According to r2SCAN, a Ga atom (bonded to 4 O; 3.50 Å from the defect) at interstitial H (charge +1; as a hydroxyl; nearest metals Zn at 2.5 Å, Zn at 2.6 Å, In at 2.7 Å, Zn at 2.9 Å and Zn at 3.0 Å) in a-InGaZnO$_4$ (cooling rate 3 K/ps) (remark: not checked against measurements; a learned potential made the glass; without the cell's charged background, about 0.2 eV higher per unit of positive charge; with the core hole its sign may differ) has an initial-state Ga 1s binding-energy shift (relative to its element's mean in the defect-free film) of -0.30 eV and an initial-state Ga 1s binding-energy shift (relative to the same atom without the defect) of 0.01 eV.